Computed values

ordered Zr0.5Ti0.5Si (010) surface [Pmc21], 10.3 Å film by BLYP (remark: doubtful: it includes the strain energy of another functional's geometry) -> γ_surf 1.74 J/m2
CaZnBiF [P4/nmm], (100) surface, 6.3 Å film by DFT (PBEsol) -> γ_surf 0.50 J/m2